Simulation summary

[PET-OMat-S (machine-learned potential)] NiCa₂I (space group No. 11): shear modulus (VRH average) = 15.36 GPa, polycrystalline Young's modulus (Hill) = 38.62 GPa, Poisson's ratio (Voigt–Reuss–Hill average) = 0.257, longitudinal wave velocity of the polycrystalline aggregate = 3.479 km s⁻¹, polycrystalline transverse sound velocity = 1.989 km s⁻¹, Debye temperature derived from elastic moduli = 215.6 K
[MACE-MPA-0 (machine-learned potential)] CoTaGe (space group No. 215): shear modulus (VRH average) = 54.13 GPa, polycrystalline Young's modulus (Hill) = 145.2 GPa, frequency of the highest optical mode at Γ in the computed cell = 203.6 1/cm, ΔE vs. F4̄3m order = 188.0 meV atom⁻¹, Poisson's ratio (Voigt–Reuss–Hill average) = 0.342, longitudinal wave velocity of the polycrystalline aggregate = 4.578 km s⁻¹
[MACE-MPA-0 (machine-learned potential)] AlSc₂N₃ (space group No. 8): shear modulus (VRH average) = 63.81 GPa, polycrystalline Young's modulus (Hill) = 166.5 GPa, Poisson's ratio (Voigt–Reuss–Hill average) = 0.304, longitudinal wave velocity of the polycrystalline aggregate = 7.992 km s⁻¹, polycrystalline transverse sound velocity = 4.237 km s⁻¹, Debye temperature derived from elastic moduli = 609.6 K
[MACE-MPA-0 (machine-learned potential)] Rb₃SbTe₄ (space group No. 217): shear modulus (VRH average) = 3.00 GPa, polycrystalline Young's modulus (Hill) = 8.14 GPa, C11 = 19.45 GPa, C12 = 4.64 GPa, C44 = 1.46 GPa, Poisson's ratio (Voigt–Reuss–Hill average) = 0.358
[MACE-MPA-0 (machine-learned potential)] Cd4S2SeTe (space group P3m1): shear modulus (VRH average) = 13.57 GPa, polycrystalline Young's modulus (Hill) = 36.69 GPa, C11 = 58.82 GPa, C12 = 34.14 GPa, C13 = 28.49 GPa, C33 = 70.84 GPa
[rigid-ion Morse (force field)] SrSi4O9 (space group P-6c2): shear modulus (VRH average) = 26.90 GPa, polycrystalline Young's modulus (Hill) = 75.10 GPa, C11 = 185.0 GPa, C12 = 60.59 GPa, C13 = 83.37 GPa, C33 = 292.6 GPa
[PET-OMat-S (machine-learned potential)] Ti₄GeN₂ (space group No. 63): shear modulus (VRH average) = 92.75 GPa, polycrystalline Young's modulus (Hill) = 238.6 GPa, Poisson's ratio (Voigt–Reuss–Hill average) = 0.286, longitudinal wave velocity of the polycrystalline aggregate = 7.473 km s⁻¹, polycrystalline transverse sound velocity = 4.088 km s⁻¹, Debye temperature derived from elastic moduli = 585.0 K
[PET-OMAD-S (machine-learned potential)] Ga₂Cu₆Ca (space group No. 123), on the lattice of CaCu6Si2: shear modulus (VRH average) = 37.85 GPa, polycrystalline Young's modulus (Hill) = 102.9 GPa, C11 = 194.9 GPa, C12 = 40.00 GPa, C13 = 122.0 GPa, C33 = 177.8 GPa
[PET-OMat-S (machine-learned potential)] Zn₃Ru₂Y (space group No. 191): shear modulus (VRH average) = 40.58 GPa, polycrystalline Young's modulus (Hill) = 109.4 GPa, C11 = 149.8 GPa, C12 = 102.5 GPa, C13 = 90.06 GPa, C33 = 231.7 GPa
[PBEsol+D3(BJ)] LuKO₂ (space group No. 194), at 10 GPa: shear modulus (VRH average) = 79.61 GPa, polycrystalline Young's modulus (Hill) = 202.1 GPa, C11 = 274.5 GPa, C12 = 98.91 GPa, C13 = 83.49 GPa
[GFN1-xTB (tight binding)] AuCu₇ (space group No. 187): shear modulus (VRH average) = 20.06 GPa, polycrystalline Young's modulus (Hill) = 55.57 GPa, C11 = 110.5 GPa, C12 = 70.28 GPa, C13 = 63.36 GPa, C33 = 112.4 GPa
[SevenNet-l3i5 (machine-learned potential)] BaYbCu2Se2F2 (space group P4mm): shear modulus (VRH average) = 22.62 GPa, polycrystalline Young's modulus (Hill) = 59.79 GPa, C11 = 103.0 GPa, C12 = 25.86 GPa, C13 = 41.41 GPa, C33 = 79.63 GPa
[PET-OMat-S (machine-learned potential)] NbTaGe (space group I4/mmm): shear modulus (VRH average) = 33.00 GPa, polycrystalline Young's modulus (Hill) = 92.90 GPa, C11 = 187.7 GPa, C12 = 184.0 GPa, C13 = 116.0 GPa, C33 = 303.0 GPa
[SevenNet-l3i5 (machine-learned potential)] HfCr3Al2C2 (space group P3m1): shear modulus (VRH average) = 66.72 GPa, polycrystalline Young's modulus (Hill) = 176.3 GPa, C11 = 260.3 GPa, C12 = 129.7 GPa, C13 = 114.4 GPa, C33 = 245.6 GPa
[SevenNet-l3i5 (machine-learned potential)] MoTi₃Si₄ (space group No. 6): shear modulus (VRH average) = 74.54 GPa, polycrystalline Young's modulus (Hill) = 196.1 GPa, Poisson's ratio (Voigt–Reuss–Hill average) = 0.316, longitudinal wave velocity of the polycrystalline aggregate = 7.470 km s⁻¹, polycrystalline transverse sound velocity = 3.878 km s⁻¹, Debye temperature derived from elastic moduli = 527.1 K
[MACE-MPA-0 (machine-learned potential)] CrRb₃H₆ (space group No. 225): shear modulus (VRH average) = 12.76 GPa, polycrystalline Young's modulus (Hill) = 31.77 GPa, C11 = 42.86 GPa, C12 = 9.71 GPa, C44 = 10.70 GPa, Poisson's ratio (Voigt–Reuss–Hill average) = 0.245
[DFT (r2SCAN)] SC16 gallium(III) arsenide (space group No. 205): shear modulus (VRH average) = 50.35 GPa, polycrystalline Young's modulus (Hill) = 121.0 GPa, C11 = 134.6 GPa, C12 = 34.03 GPa, C44 = 50.38 GPa, Poisson's ratio (Voigt–Reuss–Hill average) = 0.202 [measured: GaAs (F-43m): Young's modulus 119 GPa (single crystal), Poisson's ratio 0.24; GaAs (zincblende, F-43m): shear modulus 48.8 GPa (isotropic polycrystal average)]
[PET-OMAD-S (machine-learned potential)] Pd5Au (space group P4/mmm): shear modulus (VRH average) = 38.02 GPa, polycrystalline Young's modulus (Hill) = 106.9 GPa, C11 = 253.6 GPa, C12 = 136.2 GPa, C13 = 178.4 GPa, C33 = 215.4 GPa
[MACE-MPA-0 (machine-learned potential)] K2TaRuO6 (space group Fm-3m) (remark: not the ground state): shear modulus (VRH average) = 85.51 GPa, polycrystalline Young's modulus (Hill) = 218.9 GPa, C11 = 322.9 GPa, C12 = 87.66 GPa, C44 = 68.94 GPa, Poisson's ratio (Voigt–Reuss–Hill average) = 0.280
[MACE-MPA-0 (machine-learned potential)] NiPd₅Fe₆ (space group No. 71): shear modulus (VRH average) = 70.91 GPa, polycrystalline Young's modulus (Hill) = 186.1 GPa, Poisson's ratio (Voigt–Reuss–Hill average) = 0.312, longitudinal wave velocity of the polycrystalline aggregate = 5.258 km s⁻¹, polycrystalline transverse sound velocity = 2.747 km s⁻¹, Debye temperature derived from elastic moduli = 383.0 K
[DFT (PBEsol)] Cr₂Ta₄C₃ (space group No. 156): shear modulus (VRH average) = 141.9 GPa, polycrystalline Young's modulus (Hill) = 360.6 GPa, C11 = 495.7 GPa, C12 = 154.1 GPa, C13 = 142.8 GPa, C33 = 487.1 GPa
[SevenNet-l3i5 (machine-learned potential)] ScYCs₂Te₄ (space group No. 164): shear modulus (VRH average) = 12.01 GPa, polycrystalline Young's modulus (Hill) = 31.45 GPa, C11 = 43.78 GPa, C12 = 21.57 GPa, C13 = 19.06 GPa, C33 = 40.55 GPa
[PET-OMat-S (machine-learned potential)] Mg4Pt2PdCu (space group R-3m): shear modulus (VRH average) = 23.92 GPa, polycrystalline Young's modulus (Hill) = 66.45 GPa, C11 = 166.9 GPa, C12 = 76.41 GPa, C13 = 55.32 GPa, C33 = 188.3 GPa
[DFT (PBEsol)] CrVO4-type aluminum orthophosphate: shear modulus (VRH average) = 96.14 GPa, polycrystalline Young's modulus (Hill) = 230.3 GPa, Poisson's ratio (Voigt–Reuss–Hill average) = 0.198, longitudinal wave velocity of the polycrystalline aggregate = 8.569 km s⁻¹, polycrystalline transverse sound velocity = 5.258 km s⁻¹ [measured: AlPO4 (berlinite, P3121): shear modulus 33 GPa (single crystal, 298 K, isotropic average); AlPO4 (α-quartz type, P3121): Poisson's ratio 0.09 (298 K, Hill average from single-crystal constants, ultrasonic pulse), longitudinal speed of sound 5.29 km/s (298 K, Hill average from single-crystal constants, ultrasonic pulse), transverse speed of sound 3.55 km/s (298 K, Hill average from single-crystal constants, ultrasonic pulse)]
[DFT (PBEsol)] RhMn₄Ta₅ (space group No. 123): shear modulus (VRH average) = 92.87 GPa, polycrystalline Young's modulus (Hill) = 248.6 GPa, C11 = 444.0 GPa, C12 = 133.8 GPa, C13 = 196.4 GPa, C33 = 366.2 GPa
[SevenNet-l3i5 (machine-learned potential)] Lu₂O (space group No. 164): shear modulus (VRH average) = 40.76 GPa, polycrystalline Young's modulus (Hill) = 102.7 GPa, C11 = 95.73 GPa, C12 = 15.62 GPa, C13 = 63.31 GPa, C33 = 310.1 GPa
[MACE-MPA-0 (machine-learned potential)] In₂Pd₄GdMg (space group No. 166): shear modulus (VRH average) = 23.75 GPa, polycrystalline Young's modulus (Hill) = 65.86 GPa, C11 = 149.2 GPa, C12 = 75.43 GPa, C13 = 71.12 GPa, C33 = 137.4 GPa
[MACE-MPA-0 (machine-learned potential)] CdPb₄Se₂Te₃ (space group No. 160): shear modulus (VRH average) = 13.78 GPa, polycrystalline Young's modulus (Hill) = 37.16 GPa, C11 = 56.13 GPa, C12 = 35.99 GPa, C13 = 30.98 GPa, C33 = 59.03 GPa
[PET-OMat-S (machine-learned potential)] CdAlInS2Te2 (space group C2): shear modulus (VRH average) = 15.63 GPa, polycrystalline Young's modulus (Hill) = 39.60 GPa, Poisson's ratio (Voigt–Reuss–Hill average) = 0.267, longitudinal wave velocity of the polycrystalline aggregate = 3.313 km s⁻¹, polycrystalline transverse sound velocity = 1.869 km s⁻¹, Debye temperature derived from elastic moduli = 198.3 K
[SevenNet-0 (machine-learned potential)] barium antimonate (space group No. 15): shear modulus (VRH average) = 26.93 GPa, polycrystalline Young's modulus (Hill) = 73.90 GPa, Poisson's ratio (Voigt–Reuss–Hill average) = 0.372, longitudinal wave velocity of the polycrystalline aggregate = 4.907 km s⁻¹, polycrystalline transverse sound velocity = 2.216 km s⁻¹, Debye temperature derived from elastic moduli = 295.0 K
[rVV10] C₁₈H₁₉Cl₂FeN₆O₃S₂ (space group No. 9) (remark: doubtful: the run may have ended in a false, metastable or unconverged electronic or spin state): shear modulus (VRH average) = 5.62 GPa, polycrystalline Young's modulus (Hill) = 15.02 GPa, maximum local spin moment = 3.638 μ_B
[BEEF-vdW] hcp Kr (space group P63/mmc), at 1.5 GPa: shear modulus (VRH average) = 4.12 GPa, polycrystalline Young's modulus (Hill) = 11.02 GPa, C11 = 17.35 GPa, C12 = 9.60 GPa, C13 = 6.92 GPa